According to PBEsol, the (01-15) Ca2Pt3In surface (R-3m, No. 166) has a vacuum work function of 3.75 eV.